Q: What does DFT-PBEsol give for a neutral Cu interstitial defect in C2GeSi2Sn (space group P3m1, No. 156) (24-atom cell)?
A: The largest displacement of a host atom is 0.961 Å.

Task: estimate the DFT-PBE result for the (010) facet of O4RuW (space group Cmmm, No. 65) (13.7 Å film).
Answer: electron work function 5.4 eV

Q: What does RPBE give for hcp cobalt (space group P6_3/mmc, No. 194)?
A: The net spin moment is 1.6 μB per atom.
Measurements on it find a saturation moment per atom of 1.72 μB (from saturation magnetisation).

Q: What does DFT-PBE give for a slab model of the (11-20) surface of CoFe (about 9 Å thick) (remark: doubtful: a missing or small moment may come from starting with too little spin, or none)?
A: The electron work function is 4.5 eV.

Task: estimate the DFT-r2SCAN result for the (010) facet of TiSiO4 (titanium orthosilicate) (space group Pmn2_1, No. 31) (9.0 Å film).
Answer: EA 4.7 eV

Q: What does DFT (LDA) give for neutral Ge on the Si site in GeSi (space group P3m1, No. 156) (36-atom cell)?
A: The calculated largest eigenvalue gap in the neighborhood of the Fermi level is 0.311 eV and the calculated HOMO-LUMO gap is 0.311 eV.
Experiment gives Si0.5Ge0.5 (alloy, amorphous) an optical gap of 1.45 eV (film, hydrogenated a-Si,Ge:H, about 50 at.% Ge, glow discharge, Tauc plot).

Task: estimate the DFT-PBE result for the (010) facet of AlSi2SnY2 (space group C2/m, No. 12) (8.3 Å film).
Answer: electron work function 3.6 eV

Task: estimate the DFT (LDA) result for GeO6SnZn2 (space group C2/m, No. 12).
Answer: enthalpy of formation -1.8 eV per atom

Q: What does MS2 give for the (11-20) facet of WZ aluminum arsenide (16.2 Å film)?
A: The ionization energy is 5.6 eV.
Experimentally, AlAs (F-43m) has an ionisation energy of 6 eV.

Task: estimate the rev-vdW-DF2 result for GaGeSbTe4 (space group R3m, No. 160).
Answer: enthalpy of formation -0.1 eV per atom

Task: estimate the DFT-HSE06 result for the (11-20) facet of Cu2GaO4Sc (space group P-3m1, No. 164) (7.7 Å film).
Answer: calculated minimum vertical band gap 2.371 eV

Q: What does DFT-PBE give for a neutral H interstitial defect in GeHfO8TiZr (space group I-4, No. 82) (24-atom cell, from the pure elements) (remark: doubtful: it includes the strain energy of another functional's geometry)?
A: The E_form is 2.1 eV.

Q: What does DFT-r2SCAN give for the (001) facet of LaNbO4 (lanthanum niobate) (space group I4_1/a, No. 88) (5.9 Å film)?
A: The surface formation energy is 0.8 J/m^2.

Q: What does SevenNet-0 (machine-learned potential) give for substitutional Al on the Si site in Ru2Si2Y (space group I4/mmm, No. 139) (1 in 10)?
A: The energy of substitution is 0.9 eV.

Q: What does HSE06@PBE give for C6GePb2Si3 (space group P31m, No. 157)?
A: The calculated bandgap is 2.1 eV.

Task: estimate the PW91 result for substitutional W on the Mo site in CGaMo2 MAX phase (25% W).
Answer: average DOS within approximately ±0.4 eV of the Fermi level 0.585 states/eV per atom

Q: What does DFT-PBEsol give for delafossite ScCuO2 (space group R-3m)?
A: The lattice parameter along the a axis is 3.207 Å and the c-axis lattice parameter is 16.98 Å.
Experimentally, it has a = 3.22, c = 17.099 Å (delafossite).

Q: What does DFT-PBEsol give for substitutional In on the Si site in C2SiTi (space group R3m, No. 160) (1 in 7)?
A: The lattice parameter along the a axis is 3.213 Å, the c-axis lattice parameter is 16.04 Å, the average bond length at the dopant site (4 nearest neighbors) is 2.219 Å and the per-atom volume change ΔV/V_0 is 3.170 %.

Task: estimate the DFT (LDA) result for Al5Ga3N8 (space group Cm, No. 8).
Answer: lattice parameter along the a axis 20.86 Å, lattice constant b 3.118 Å, c-axis lattice parameter 5.391 Å and ∠(a, c) of the conventional cell 105.0 deg

Q: What does DFT-PBEsol give for Al6CoCu2Ni (space group P3m1, No. 156)?
A: The lattice parameter along the a axis is 4.041 Å and the c-axis lattice parameter is 9.821 Å.

Task: estimate the PBE+D3(BJ) result for substitutional In on the Sn site in S4SnZr (space group P3m1, No. 156) (1 in 4) (remark: doubtful: the moment doesn't fit the electron count, so bands are partly filled on this k-mesh).
Answer: total magnetic moment per cell 0.562 Bohr magnetons and highest spin moment of any atom 0.054 Bohr magnetons

Task: estimate the DFT-PBEsol result for the (100) facet of GeSi2 (space group C2/m, No. 12) (11.7 Å film, hydrogen-capped).
Answer: EA 3.7 eV

Q: What does DFT (LDA) give for Nb2W2S5Se3 (space group P3m1) (remark: doubtful)?
A: The average DOS within approximately ±0.4 eV of the Fermi level is 0.378 states/eV per atom.

Task: estimate the PBE+D3(BJ) result for a freestanding sheet of S2Se2SnZr (space group P2/m, No. 10) (2 layers) (remark: doubtful).
Answer: average DOS within approximately ±0.2 eV of the Fermi level 0.134 states/eV per atom